Computed values

Arsenic at the selenium position in CuIn2S2Se2 in C2 (substitution level 1/10) was studied in DFT-PBEsol, where its density of states within about 0.4 eV of the Fermi level equals 0.509 states/eV per atom.
the (110) Sc2PtPd surface in Fm-3m (6.9 Å thick film) was studied in r2SCAN+SOC, where its density of states within about 0.2 eV of the Fermi level equals 0.710 states/eV per atom.